First-principles data

Q: What does DFT-HSE06 give for tau-manganese aluminum (P4/mmm) (uniaxial [100] strain of -1%)?
A: The calculated VBM–CBM gap is 0.00 eV.

Task: estimate the DFT-HSE06 result for MgAl2O4 (Imma).
Answer: calculated VBM–CBM gap 6.63 eV

Q: What does rVV10 give for 1T-niobium disulfide?
A: The density of electronic states g(E) within roughly 0.4 eV on either side of the Fermi level is 0.559 states/eV per atom and the max. Γ phonon freq. (computed cell) is 376.7 1/cm.

Q: What does rVV10 give for silver tungsten sulfide (Ag2WS4) (I-42m)?
A: The formation enthalpy is -0.38 eV atom⁻¹.

Q: What does EV93 give for Cd3SbClI2 (Pm)?
A: The calculated smallest direct gap is 1.006 eV.

Q: What does DFT-r2SCAN give for In4Al4NAs7 (R3m) (at 3 GPa)?
A: The frequency of the lowest Γ-point optical mode (negative values denote imaginary frequencies) is 26.46 1/cm.

Task: estimate the r²SCAN+D3(BJ)-ATM result for BaAl2O4 (P6322) (+1.8% shear strain between [1-100] and [0001]).
Answer: calculated VBM–CBM gap 4.58 eV
As measured, unstrained BaAl2O4 (P63) has a band gap of 5.8 eV (approximate).

Q: What does WC give for Al5CoTaTi (P4/mmm) (lattice parameters set to TiTaNbAl5 values)?
A: The density of electronic states g(E) within roughly 0.2 eV on either side of the Fermi level is 0.785 states/eV per atom, the spin polarisation of the electronic states near the Fermi level is -7.79 % and the largest local magnetic moment (spin contribution) is 1.421 μ_B.

Q: What does DFT (LDA) give for Bi2Cd2Sr (P-3m1)?
A: The formation enthalpy is -0.39 eV atom⁻¹.

Q: What does DFT-r2SCAN give for In6As5N (P31m) (+0.5% (10-10) biaxial strain)?
A: The cell length c is 6.880 Å, the ρ_calc is 5.742 g/cm³, the mean NN distance is 2.446 Å, the shortest As nearest-neighbour distance is 2.603 Å, the maximum first-shell As–neighbour separation r_max is 2.703 Å and the out-of-plane strain ε_⊥ for the (10-10) orientation is -0.424 %.

Q: What does DFT-r2SCAN give for Sn2AlCuO6 (R3)?
A: The formation enthalpy is -1.84 eV atom⁻¹.

Task: estimate the DFT (LDA) result for 1T-hafnium disulfide (P-3m1) (-4.5% uniaxial deformation along [11-20], cell otherwise fixed).
Answer: calculated VBM–CBM gap 0.42 eV
When unstrained HfS2 (P-3m1) is measured, the band gap is 1.96 eV.